tetragonal intermetallic TiNi8InGa6 (#123) by r2SCAN+rVV10 → theoretical density 8.82 g/cm³, decomposition energy ΔEd (compound minus competing phases) 60 meV atom⁻¹, cohesive energy (E_coh) 4.43 eV/atom, DOS at the Fermi level 0.48 per eV per atom
orthorhombic Ti3CN2 (#71), neutral missing N atom (V_N) by DFT (r2SCAN) → total magnetic moment difference (cell with one vacancy minus perfect cell) 0.00 μ_B
orthorhombic LiCuP2N4 (#17) by DFT (r2SCAN) → shear modulus 111 GPa, modulus of elasticity 278 GPa
orthorhombic lead sulfide PbS (#63), Tl-for-Pb substitution (Tl_Pb) by r2SCAN+rVV10, against HSE06's band edges → ionization energy of the deepest defect level, measured from the nearer band edge 0.34 eV, donor ionisation energy (EC − ED) 1.27 eV, dopant acceptor level above the VBM 0.34 eV